{"formula": "polar orthorhombic (Pca21) Hf0.25Zr0.75O2 with Sc on 12.5% of the cation sites and compensating vacancies on 3.12% of the O sites", "case": "stress-free, one quasi-random Zr21Hf7Sc4O62 cell, uniform polarization reversal with oxygen crossing the cation planes, through Pbcm", "xc": "r2SCAN+rVV10", "remark": "not checked against measurements", "switching barrier [meV per formula unit]": 171.1, "energy of the reversed state relative to the start, with the dopants left in place [meV per formula unit]": 12.7, "spontaneous polarization (half the charge switched along c) [μC/cm²]": 73.4}
{"formula": "HfO2", "sg": "Pca2_1", "case": "pair made of Hf-site Sc and Hf-site Ti, charge 0, spin 1/2, about C1 symmetry, nucleus: O with 3 Hf at 2.02 to 2.20 Å, 2.59 Å from the atom with the most spin", "xc": "DD-PBE0 on HSE06 geometries", "remark": "a lower, rearranged state exists; the electron may be partly the host's own", "isotropic ¹⁷O hyperfine coupling a [MHz]": -11.8, "axial ¹⁷O hyperfine coupling b (A∥ = a + 2b) [MHz]": -12.5, "quadrupole coupling eQVzz/h of ¹⁷O [MHz]": 1.97, "net spin on the atom (in its Voronoi cell) [electrons]": 0.071}
{"formula": "alpha-Ga2O3", "sg": "R-3c", "case": "Be on Ga's site", "xc": "HSE06", "remark": "the host's gap may be too narrow; not checked against measurements", "transition level above valence band (+1/-1) [eV]": 1.26, "transition level below conduction band (+1/-1) [eV]": 3.38}
{"formula": "a-In–Ga–Zn–O with cation ratio In:Ga:Zn = 1:4:1", "case": "O atom (neighbours Ga at 1.91 Å (which has 6 O), Zn at 1.99 Å (5 O), In at 2.10 Å (6 O)), quenched sample no. 4, free of defects", "xc": "r2SCAN", "remark": "not checked against measurements; a learned potential made the glass", "initial-state O 1s binding-energy shift (relative to its element's mean in the defect-free film) [eV]": -0.86}
{"formula": "a-In–Ga–Zn–O with cation ratio In:Ga:Zn = 3:1:2", "case": "Zn atom (bonded to 4 O; 2.73 Å from the defect) at an O vacancy with one H 2.8 Å away (charge -1; as H on metal; the missing O was bonded to 1 In, 1 Ga and 2 Zn; the metals nearest to the vacant site are Ga at 1.5 Å, In at 1.8 Å, Zn at 2.7 Å, Zn at 2.9 Å and Zn at 3.0 Å)", "xc": "r2SCAN", "remark": "not checked against measurements; a learned potential made the glass; it may ionize in a larger cell; metals trap two of the electrons, and in HSE06 such forms are almost never as stable as charge +1; without the cell's charged background, about 0.2 eV higher per unit of positive charge; with the core hole its sign may differ", "initial-state Zn 1s binding-energy shift (relative to its element's mean in the defect-free film) [eV]": 0.18, "initial-state Zn 1s binding-energy shift (relative to the same atom without the defect) [eV]": 0.02}
{"formula": "AlN(0001), with three F for every four top Al atoms, after adsorbing 6.0 HF per nm²", "case": "1.00 nm² cell", "xc": "r2SCAN+rVV10", "remark": "a rebuilt layer, which a real surface needn't reach; from a provisional projection; the polar slab has an unscreened field", "mean F-Al ICOHP (added F bonded to 2 Al, with at least one of those over 0.6 Å above it) [eV]": -4.74, "mean F-Al bond order ICOBI (added F bonded to 2 Al, with at least one of those over 0.6 Å above it)": 0.35}
{"formula": "reaction Ru(acac)2(CO)2* → Ru(acac)(CO)2* + acac* on Ru(10-15)", "case": "acac: acetylacetonate", "xc": "harmonic transition-state theory on RPBE//rev-vdW-DF2", "remark": "the barrier may be far too high, as the path may not begin at the reactant's lowest pose; DFT didn't follow the whole path", "log10 of the forward rate constant in s⁻¹ (200 °C)": 6.7, "log10 of the forward rate constant in s⁻¹ (300 °C)": 7.8, "log10 of the forward rate constant in s⁻¹ (400 °C)": 8.5}
{"formula": "C-type O3Y2", "case": "Y-site Cu, 6-fold O-coordinated Y site, mean distance 2.28 Å, total magnetic moment 1 μB for q = +1 and 2 μB for q = 0, metastable configuration for q = +1", "xc": "r2SCAN", "remark": "may be a broken-symmetry spin state; the host also self-traps holes; such energies were too low in their lab check", "vertical photoionization energy (hole release from charge +1) [eV]": 1.11}
{"formula": "a-In–Ga–Zn–O with cation ratio In:Ga:Zn = 1:1:4", "case": "H atom (neighbours In at 1.85 Å (which has 5 O), Zn at 1.87 Å (3 O); nearest O at 2.56 and 2.57 Å) at an O vacancy holding one H (charge -1; as H on metal; the missing O was bonded to 1 In and 2 Zn; nearest metals Zn at 1.6 Å, Zn at 1.8 Å, In at 1.8 Å, Zn at 2.8 Å and In at 2.9 Å)", "xc": "LAK on r2SCAN geometries", "remark": "such values missed their lab check, which had only other elements; a learned potential made the glass; metals trap two of the electrons, and in HSE06 such forms are almost never as stable as charge +1", "quadrupole coupling C_Q of ²H [MHz]": 0.038, "field-gradient asymmetry η": 0.65}
{"formula": "hydroxylated wurtzite ZnO(0001), with 5.6 bridging OH per nm²", "case": "O atom (bonded to H and C, and to Zn of the surface; donating an H bond to O) of intact adsorbed HCOOH, coverage 0.92 per nm²", "xc": "HSE06 ΔSCF on r2SCAN+rVV10 geometries", "remark": "the slab has an unscreened polarization field; the slab's own field lowers the top's lines by roughly 0.2 eV against the substrate's; at best metastable, as a reacted form is lower; a bond of the surface opens", "core-level O 1s binding energy (from the vacuum level of the adsorbate-free surface, calibrated to one measured line) [eV]": 535.80, "core-level O 1s binding-energy shift (relative to the substrate's own line) [eV]": 2.69}
{"formula": "amorphous In-Zn-O with In:Zn = 1:3", "case": "O atom (bonded to 2 In and 2 Zn; 2.99 Å from the defect) at an O vacancy holding one H (charge -1; as H on metal; the missing O was bonded to 3 In and 1 Zn; nearest metals In at 1.6 Å, In at 2.0 Å, Zn at 2.3 Å, In at 2.7 Å and In at 3.6 Å)", "xc": "HSE06 on r2SCAN geometries", "remark": "such values missed their lab check; a learned potential made the glass; it may ionize in a larger cell; metals trap two of the electrons, and in HSE06 such forms are almost never as stable as charge +1", "quadrupole coupling C_Q of ¹⁷O [MHz]": 2.75}
{"formula": "H transfer to the surface, Mo((CH3)3CN)2(N(CH3)2)2* → Mo(CH3C(CH2)(CH3)N)((CH3)3CN)(N(CH3)2)2* + H*, on the (321) surface of molybdenum carrying 5.4 preadsorbed CO per nm²", "case": "1.67 nm² of surface per periodic cell", "xc": "optB88-vdW//rev-vdW-DF2", "remark": "the same calculation in rev-vdW-DF2 missed its lab check on clean surfaces' barriers", "activation barrier from the adsorbed reactant [eV]": 0.71, "energy of the transition state relative to the gas-phase reactant [eV]": -2.81, "energy of the transition state less that on the clean surface, both relative to the gas [eV]": 1.24}